Simulation summary

HSE06 run on trigonal Li2BaHfSi2O8 in P-3 finished: net spin moment = 0.0 μ_B/atom
PBE run on hexagonal RbCuTe in P63/mmc finished: volume per atom = 32 Å³ per atom
PBE run on tetragonal Mn2Ge2P in P-4c2 finished: maximum local magnetic moment = 0.93 Bohr magnetons, saturation magnetic polarisation J_s = 0.17 T, abs((N_↑ − N_↓)/(N_↑ + N_↓)) at E_F = 100 %, energy gain of the FM state over the most stable alternative spin configuration = 15 meV per magnetic atom
r2SCAN run on cryolite-type Na3YF6 finished: volume per atom = 14 Å³ per atom
r2SCAN run on rhombohedral HfTaC2 in R-3m finished: volumetric mass density = 13.58 g/cm3, formation energy with respect to competing phases = -14 meV atom⁻¹, cohesive energy = 8.32 eV atom⁻¹, total DOS at the Fermi energy = 0.27 per eV per atom [expt.: Ta0.5Hf0.5C (alloy, rock salt, Fm-3m): density = 13.6 g/cm³ (X-ray diffraction)]
PBE run on orthorhombic TaMn2B4 in Immm finished: net spin moment = 0.6 μ_B/atom
r²SCAN+rVV10 run on KSnS3 in P-1 finished: net spin moment = 0.0 μ_B/atom
r2SCAN run on monoclinic K6NiCrS6 in Cm finished: E_form = -1.2 eV atom⁻¹
r²SCAN+U run on rutile MnF2 in P42/mnm finished: bulk modulus = 94 GPa [expt.: bulk modulus = 89.1 GPa (rutile, 293 K, isothermal, Hill average of single-crystal constants, pulse ultrasonic)]
HSE06 run on trigonal YAgZn2Te4 in P3m1 finished: calculated energy gap = 1.5 eV
r2SCAN run on tetragonal RbFeF4 in P4/mbm finished: net spin moment = 0.0 μ_B/atom
PET-MAD, by classical dynamics run on cubic Na2CrO4 in Fd-3m, element: Na, temperature: 800, vacancies: 2 finished: log₁₀ D*(Na) (value or upper bound, 800 K, 2% Na vacancies, uMLIP MD) = -6.23 cm²/s, log₁₀ of the MD-simulated 800 K Na ionic conductivity σ (Na vacancy fraction 2%, universal MLIP, may be an upper limit) = -1.42 S/cm, Arrhenius activation energy of sodium diffusivity with 2% of sodium sites unoccupied from MD simulations using a foundation potential = 0.49 eV
r²SCAN+rVV10 run on orthorhombic RbSc2F7 in Cmmm finished: calculated energy gap = 6.5 eV
r2SCAN run on LiAlO2 in Pna21 finished: volumetric mass density = 2.72 g/cm3, formation energy with respect to competing phases = 8 meV atom⁻¹, cohesive energy = 5.67 eV atom⁻¹ [expt.: density = 2.685 g/cm³ (β, orthorhombic)]
r2SCAN run on tetragonal FeV2Se4 in I41md finished: maximum local magnetic moment = 3.51 Bohr magnetons, saturation magnetic polarisation J_s = 0.00 T
r2SCAN run on tetragonal KPd2As2 in I4/mmm finished: volume per atom = 22 Å³ per atom
r2SCAN run on orthorhombic Au3Sn in Pmmn finished: bulk modulus = 94 GPa
PBE, unrelaxed run on orthorhombic WICl2 in Fdd2 finished: average altermagnetic spin-splitting energy at the PBE level = 0.043 eV, PBE maximum altermagnetic splitting ΔE_max = 0.20 eV, largest PBE site magnetic moment = 1.76 Bohr magnetons
r²SCAN+U+rVV10 run on rhombohedral FeVO3 in R-3 finished: volume per atom = 10 Å³ per atom
PBE run on B2 PdCu in Pm-3m finished: net spin moment = 0.0 μ_B/atom
PBE run on hexagonal ErRhIn in P-62m (remark: 4f moments left out) finished: net spin moment = 0.0 μ_B/atom
HSE06 run on triclinic LiHSO4 in P1 finished: calculated minimum direct band gap = 8.23 eV
r²SCAN+rVV10 run on LiMnP in P4/nmm finished: maximum local magnetic moment = 3.72 Bohr magnetons, saturation magnetic polarisation J_s = 0.00 T, abs((N_↑ − N_↓)/(N_↑ + N_↓)) at E_F = 0.0 %, energy gain of the FM state over the most stable alternative spin configuration = -346 meV per magnetic atom
PBEsol run on orthorhombic Ti5MoSb2 in Pmmm finished: net spin moment = 0.0 μ_B/atom